Calculated properties

When the (100) surface of Cd5S3Te2 in I-4m2 (6.6 Å film) is calculated with PBE+D4, the E_vac − E_VBM is 5.13 eV.
We ran DFT (PBEsol) on a Ga dopant on a Si site (site 6 of 8) in GeSi2 in Pm (12.5% Ga substitution) and found that its calculated occupied-unoccupied gap is 0.000 eV.